Simulation summary

r2SCAN+rVV10 gives the Ir(111)/rutile-structured SnO2(100) interface a spacing of 1.83 Å.